DFT results

Task: estimate the r2SCAN result for Ba2Sr2Au3 (space group Cmcm, #63).
Answer: shear modulus G 12 GPa and Young's modulus 31 GPa

Task: estimate the r2SCAN result for Zr6RuO (space group Pmc21, #26).
Answer: shear modulus G 48 GPa and Young's modulus 126 GPa